Computed values

| Formula | Symmetry | Functional | Result |
|---|---|---|---|
| ordered Zr0.5Ti0.5Pd2 | No. 63 | r2SCAN meta-GGA | ρλ figure of merit along the worst transport axis 26.2 ×10⁻¹⁶ Ω m² |
| Fe6IrPt5 | No. 71 | r2SCAN meta-GGA | ρλ figure of merit along the worst transport axis 30.4 ×10⁻¹⁶ Ω m² |
| CaAu3Si | P4/nmm | r2SCAN meta-GGA | ρλ figure of merit along the worst transport axis 16.5 ×10⁻¹⁶ Ω m² |
| Y2CuAl | No. 123 | r2SCAN meta-GGA | ρλ figure of merit along the worst transport axis 17.9 ×10⁻¹⁶ Ω m² |
| ordered LaPdAs0.5P0.5 | No. 187 | r2SCAN meta-GGA | ρλ figure of merit along the worst transport axis 264 ×10⁻¹⁶ Ω m² |
| ordered Ga0.5Al0.5 | No. 12 | r2SCAN meta-GGA | ρλ figure of merit along the worst transport axis 5.47 ×10⁻¹⁶ Ω m² |
| SrPdIn5 | No. 123 | r2SCAN meta-GGA | ρλ figure of merit along the worst transport axis 18.6 ×10⁻¹⁶ Ω m² |
| La6Rh3Ag | No. 11 | r2SCAN meta-GGA | ρλ figure of merit along the worst transport axis 67.2 ×10⁻¹⁶ Ω m² |
| WFe5Pt6 | Cmmm | r2SCAN meta-GGA | ρλ figure of merit along the worst transport axis 14.0 ×10⁻¹⁶ Ω m²; transport spin polarization -1 % |
| Fe5RhIr6 | No. 65 | r2SCAN meta-GGA | ρλ figure of merit along the worst transport axis 18.6 ×10⁻¹⁶ Ω m² |
| Y6PdSe3S2 | No. 12 | r2SCAN meta-GGA | ρλ figure of merit along the worst transport axis 47.2 ×10⁻¹⁶ Ω m² |
| Zr2NiRh5 | No. 55 | r2SCAN meta-GGA | ρλ figure of merit along the worst transport axis 11.8 ×10⁻¹⁶ Ω m² |